First-principles data

hexagonal intermetallic Mo2Ru3Ni3 (#187), platinum substituting for ruthenium, 1 in 9 / HSE06 / substitutional energy -0.63 eV
Na2AgP (Cmcm), Hg substituting for Na, 1 in 16 / r²SCAN / substitutional energy 1.53 eV